Calculated properties

* GdSn22SbO48 in Cm: r2SCAN energy of formation -1.91 eV per atom
* HfTi2Al(001) in Cmcm: r2SCAN work function 4.40 eV
* SrCaTi2O6 in Pmc21: the study of doping limits (r2SCAN, against HSE06's band edges) n-type doping limit below the conduction-band bottom -0.91 eV
* ScPt5Si(112) in P4/mmm: PBEsol surface energy 2.02 J/m²
* corundum-type vanadium sesquioxide(0001): r2SCAN work function 3.39 eV [expt.: V2O3 (R-3c): work function = 4.9 eV (average for clean surface)]
* CaTi4Sn3O12 in P-1: PBEsol shear modulus 34 GPa, Young's modulus 83 GPa
* Mg2PdO4 in Imma, (211) surface: r2SCAN surface energy 1.61 J/m²
* Li8Hf7N12 in C2/m: HSE06 computed band gap 2.18 eV
* CsHfReN4(0001) in P63: r2SCAN+rVV10 (remark: may be polar) surface energy 1.30 J/m²
* cubic potassium tantalate: r2SCAN bulk modulus 209 GPa [expt.: bulk modulus = 230 GPa]
* TlAcTe2 in R-3m: r2SCAN+rVV10 energy of formation -1.33 eV per atom
* BaReO4 in Cmcm: r2SCAN bulk modulus 131 GPa
* Cs2BaSiO4 in Cmce: r2SCAN net moment 0.00 μB per atom
* Ag2In2Se3S in C2: r2SCAN+rVV10 volume 26.4 Å³ per atom
* ZnZr8N4 in I4/m, neutral N monovacancy: r2SCAN change of the net moment by a vacancy 0.00 μB
* barium disilicide (BaSi2) in P6/mmm: r2SCAN+rVV10 net moment 0.00 μB per atom
* Ca2Ta4C5 in P-3m1: r2SCAN shear modulus 52 GPa, Young's modulus 138 GPa
* CaCo7F16 in I422: HSE06 computed band gap 5.49 eV
* Ni3RhPt2 in P2/m: r2SCAN volume 12.9 Å³ per atom
* La2Th2TiN5 in Immm: r2SCAN bulk modulus 152 GPa
* Nb3Ag(001) in C2/m: the study of adsorption in HSE06+D4 (starting from r2SCAN's structures) (remark: on one of two sides that nearly tie) adsorption energy of O by HSE06+D4 2.11 eV
* rubidium peroxide (Rb2O2) in Immm: r2SCAN density 3.80 g/cm³, energy above competing phases -94 meV/atom, cohesive energy 2.91 eV/atom [expt.: density = 3.65 g/cm³ (273 K)]
* Ca2Pd5O12 in P-1: r2SCAN computed least direct gap 1.30 eV
* Mg24HgZn7O32 in P-42m: HSEsol net moment 0.00 μB per atom